Calculated properties

Crystal; Symmetry; Theory; Mixing enthalpy with respect to P21/m KCdFCl2 and P21/m KCdFBr2 [meV per atom]
Cd2K2F2Br3Cl; Pm; DFT (r2SCAN); 2.005